First-principles data

According to r²SCAN, InTaF6 (space group R-3m) (remark: doubtful: two programs disagree under PBEsol) has an electron effective mass of 2.01 electron masses.
At the r2SCAN+rVV10+SOC level, Cu2TeI6 (space group R-3) shows a volume of 35 Å³ per atom.